Calculated properties

* Si(111) with a full layer of Cl, one on each top Si atom, etch step H(g) → H (on its neighbour Si), with none of the surface's bonds parted (the first reaction of H• near the Si-Si back bond of (*Si)3SiCl), surface unit cell of 1.15 nm²: HSE06-D3(BJ)//r²SCAN+rVV10 with a ωB97M-V cluster correction (remark: r2SCAN+rVV10 missed its lab check on barriers; another bond may react more easily; semilocal DFT tends to lower or remove radicals' barriers; the saddle may be that of another motion) energy barrier from the adsorbed state 0.31 eV, E<sub>TS</sub> − E<sub>separated</sub> reactants 0.31 eV, backward reaction barrier 0.47 eV, max_(i<j) (E<sub>j</sub> − E<sub>i</sub>) along the reaction path 0.31 eV
* α-cristobalite SiO<sub>2</sub>(101) with single silanols (one OH per surface Si) at 4.9 per nm², reaction O-Ru(EtCp)* + H2O → O-Ru(OH)* + EtCpH (co-reactant's ligand exchange; following O-H* + Ru(EtCp)(dmpd) → O-Ru(EtCp)* + Hdmpd; the grafted Ru is bonded to one O and one OH of the surface; dmpd = 2,4-dimethylpentadienyl), surface cell area 1.63 nm²: HSE06-D3(BJ)//r²SCAN+rVV10 (remark: r2SCAN+rVV10 missed its lab check on barriers; a lower path may exist; a spin crossing wasn't calculated) energy barrier measured from the adsorbed state 1.32 eV, E<sub>TS</sub> − E(separated reactants) 0.44 eV, reverse reaction barrier measured from an intermediate 0.36 eV, E<sub>a</sub>,overall incl. desorption (largest energy increase from any state to a later one) 3.79 eV
* β-Si3N4(0001) with 6.0 NH2 and 6.0 NH per nm², reaction N-H* + Ti(NMe2)4 → N-Ti(NMe2)3* + HNMe2 (first ligand exchange), 1.50 nm² cell: ωB97M-V//r²SCAN+rVV10 (remark: r2SCAN+rVV10 missed its lab check on barriers) energy barrier measured from the adsorbed state 1.36 eV, E<sub>TS</sub> − E(separated reactants) 0.45 eV, backward barrier from the adsorbed products 0.61 eV
* O(2×1)/Mo(110) (θ = 0.50 ML, threefold hollow), reaction WF6 → WF5* + F* (dissociative adsorption), surface cell area 1.12 nm²: RPBE//r²SCAN+rVV10 (remark: r2SCAN+rVV10 missed its lab check on barriers; a structure isn't fully relaxed) energy barrier measured from the adsorbed state 0.08 eV, E<sub>TS</sub> − E(separated reactants) 1.02 eV, ΔE‡_overall, largest rise from any state to a subsequent one 1.02 eV
* H-covered Si(001)-2×1, reaction Ge (second layer) + Si (top layer) → Ge (top layer) + Si (second layer) (direct exchange between the top two layers; the two bonded atoms swap places directly, with no adatom or vacancy to help), 2.36 nm² cell: r²SCAN+rVV10 (remark: not checked against measurements; a bare dimer is flat rather than buckled in some state; a higher saddle may lie on the way) E<sub>act</sub> 3.59 eV, backward reaction barrier 3.49 eV